Calculated properties

Q: What does LDA+U give for BeCd2S3 in P-3m1 (remark: without LO-TO splitting)?
A: The highest optical phonon frequency at Γ is 394 cm⁻¹.

Q: What does DFT (r2SCAN) give for hexagonal RhNiY in P6̄m2, hexagonal (remark: without LO-TO splitting)?
A: The highest optical phonon frequency at Γ is 300 cm⁻¹.

Q: What does DFT (PBEsol) give for tetragonal PdNb₈ in I4/mmm, tetragonal (remark: without LO-TO splitting)?
A: The highest optical phonon frequency at Γ is 229 cm⁻¹.

Task: estimate the hybrid DFT (HSE06) result for Zr2N2Se in P63/mmc (at 4 GPa) (remark: without LO-TO splitting).
Answer: highest optical phonon frequency at Γ 675 cm⁻¹